When a film, in (010) orientation, of CaZrO3 (about 10 Å thick (on the ordered crystal's own axes), with Sr for the outermost Ca) is calculated with hybrid DFT (HSE06), the electron affinity (EA) is 1.00 eV.

We ran HISS on a sulfur substitutional on tellurium in a sheet of ScTeI (1 in 12) (remark: doubtful) and found that its electron affinity (EA) is 4.01 eV.

We ran HISS on a sheet of Hf5S7Se3 [Cm] (2 layers) and found that its electron affinity (EA) is 4.90 eV.

When the ZnSiO3(010) surface [Pnc2, No. 30] (10.8 Å film) is calculated with optB88-vdW, the electron affinity (EA) is 3.83 eV.

When a film, in (110) orientation, of Cs2RbScF6 (about 13 Å thick (on the ordered crystal's own axes), with Br for the outermost F) is calculated with DFT (r2SCAN), the electron affinity (EA) is 2.19 eV.

We ran HISS on the Ba2BiSbO6(010) surface [C2/m, No. 12] (9.0 Å film) and found that its electron affinity (EA) is 3.51 eV.

When a sheet of HfZrSnS6 [R3] (2 layers) is calculated with optB88-vdW, the electron affinity (EA) is 6.13 eV.

We ran rev-vdW-DF2 on a nanosheet of HfSnSe4 [P2_1/m, No. 11] (2 layers) and found that its electron affinity (EA) is 5.45 eV.

We ran hybrid DFT (HSE06) on a nanosheet of CrPS4 [C2/m, No. 12] (1 layer) and found that its electron affinity (EA) is 4.41 eV.

We ran HSEsol+SOC on the (100) surface of SrReO3 [C2/m] (12.3 Å film) and found that its electron affinity (EA) is 2.16 eV.

We ran DFT (PBEsol) on the (010) surface of Ba4Bi2S [C2/m] (9.6 Å film) and found that its electron affinity (EA) is 2.07 eV.

When the Na4AgCl5(11-20) surface [R-3m, No. 166] (5.9 Å film) is calculated with DFT (r2SCAN), the electron affinity (EA) is 2.00 eV.